DFT results

Formula & Space group & System & Method & Seebeck coefficient at 600 K (doping 1e+18 per cm³) [μV/K] & Seebeck coefficient at 600 K (doping 1e+19 per cm³) [μV/K] & Seebeck coefficient at 600 K (doping 1e+20 per cm³) [μV/K] & Seebeck coefficient at 600 K (doping 1e+21 per cm³) [μV/K] \\
\hline
Ta3O7F & Cmmm & electrons in the conduction band & HSE06+SOC & -619 & -421 & -231 & -71 \\